DFT results

We ran rev-vdW-DF2//r2SCAN+rVV10 on the reaction Zn* + CH3CN(g) → Zn(CH3CN)* at a top Zn atom (originally bonded to 5 F) on ZnF2(110) (1.65 nm² cell) (remark: not checked against measurements) and found that its ΔE$_{uptake}$ of the ligand is -1.15 eV.
When the reaction Ga(OH)* + F* + H2O(g) → Ga(OH)2* + HF(g) at a top Ga atom (originally bonded to 5 F) on GaF$_3$(01$\bar{1}$2), fivefold site (2.01 nm² cell) is calculated with r2SCAN+rVV10 (remark: not checked against measurements), the ΔE$_{uptake}$ of the ligand is -0.02 eV.
We ran r2SCAN+rVV10 on the reaction Zr(tfac)3* + Htfac(g) → Zr(tfac)4* + H* (on O) (tfac = trifluoroacetylacetonate) at a top Zr atom (originally bonded to 6 O) on bare monoclinic ZrO2(-111) (1.33 nm² cell) (remark: not checked against measurements; a state may be metastable; crowded by its periodic images) and found that its ΔE$_{uptake}$ of the ligand is -1.60 eV.
When the reaction SnH2* + F* + SiH4(g) → SnH3* + SiH3F(g) at a top Sn atom (originally bonded to 6 F) on SnF4(001) (1.65 nm² cell) is calculated with r2SCAN+rVV10 (remark: not checked against measurements; a state may be metastable), the ΔE$_{uptake}$ of the ligand is 0.09 eV.
When the reaction Zr(C2H5)2* + F* + C2H6(g) → Zr(C2H5)3* + HF(g) at a top Zr atom (originally bonded to 6 F) on ($\bar{1}$11) crystal plane of beta-phase ZrF$_4$, as a surface (1.80 nm² cell) is calculated with ωB97M-V//r2SCAN+rVV10 (remark: not checked against measurements), the ΔE$_{uptake}$ of the ligand is 3.29 eV.
We ran rev-vdW-DF2//r2SCAN+rVV10 on the reaction Ga(acnac)2* + F* + Hacnac(g) → Ga(acnac)3* + HF(g) (acnac = 4-iminopent-2-en-2-olate) at a top Ga atom (originally bonded to 3 F and 2 O) on fluorinated β-phase Ga$_2$O$_3$(010) with 11.6 F per square nanometre (1.37 nm² cell) (remark: not checked against measurements; a state may be metastable; the surface is metastable, as it has a lower form) and found that its ΔE$_{uptake}$ of the ligand is -0.40 eV.
We ran HSE06-D3(BJ)//r2SCAN+rVV10 on the reaction Ga(tfac)* + Cl* + Htfac(g) → Ga(tfac)2* + HCl(g) (tfac = trifluoroacetylacetonate) at a top Ga atom (originally bonded to 3 N and 2 Cl) on GaN(0001), with three Cl for every four top Ga atoms (1.05 nm² cell) (remark: not checked against measurements; a state may be metastable; crowded by its periodic images; the polar slab has an unscreened field) and found that its ΔE$_{uptake}$ of the ligand is 2.99 eV.